Simulation summary

orthorhombic CaCs₂Si₄ (Cmcm, No. 63) / HSE / theoretical least direct gap: 1.82 eV
orthorhombic CdF₃K (Pnma, No. 62) / HSE / theoretical least direct gap: 5.42 eV
orthorhombic CsHfLiO₃ (Cmcm, No. 63) / HSE / theoretical least direct gap: 6.08 eV
hexagonal Mo₃S₃Tl (P6₃/m, No. 176) / HSE / theoretical least direct gap: 0.59 eV / density: 6.45 g/cm³ / energy above competing phases: -39 meV/atom